ordered Co3Ge0.4Si0.6 [P4/mmm, no. 123] by DFT-r2SCAN (remark: the magnetic order is undecided) -> net spin moment 1.26 μB/atom
TiMnFe2Ni4Sb4 [P-42m, no. 111] by DFT-r2SCAN -> volume 16.9 Å³ per atom
LaCu3S3 (2-1-13) [R-3, no. 148] by r2SCAN+rVV10 -> specific surface energy 0.56 J m⁻²
Ba5IrO8 [P-1, no. 2] by DFT-r2SCAN -> net spin moment 0.00 μB/atom
Nb3MoPdHg3C2 [P-3m1, no. 164] by DFT-r2SCAN -> G-modulus 62 GPa, E 164 GPa
Ti4CuAu3 [P4mm] by DFT-r2SCAN -> calculated band gap E_g 0.00 eV
CdAl2GeAs4 [P-42m, no. 111] by DFT-r2SCAN -> G-modulus 36 GPa, E 92 GPa
Mg5Zn7O12 (001) [Pm, no. 6] by r2SCAN+rVV10 (remark: about 0.5 eV less on a face of like energy) -> depth of the valence band maximum below the vacuum level in semilocal DFT 6.60 eV, χ (semilocal DFT) 4.25 eV